Computed values

ordered CoSb₀.₇₅As₀.₂₅ [Pmm2, No. 25] | DFT-r2SCAN | volume 16.0 Å³ per atom
Ga1 Ir1 Pd1 Sn1 Sr1 [P4/nmm, No. 129] | DFT-r2SCAN | volume 20.9 Å³ per atom